Computed values

compound & case & method & remark & max. harmonic vib. freq. [cm-1] \\
\hline
aqueous [Co(C2H5O7P2)(H2O)3] & octahedral, quintet, ligand bound by 1 alcohol O and 2 phosphoryl O, protonated at phosphoryl O ×2; ligand, in any protonation state: 1-hydroxyethane-1,1-diphosphonate & B3LYP-D4/C-PCM with no outer waters & a ligand is largely a radical, so the oxidation state is only formal & 3826 \\
[Fe(C2H5O7P2)(H2O)4]⁻ dissolved in water & octahedral, quintet, ligand bound by 2 phosphoryl O, protonated at alcohol O and phosphoryl O; ligand, in any protonation state: 1-hydroxyethane-1,1-diphosphonate & B3LYP-D4/C-PCM with no outer waters & - & 3832 \\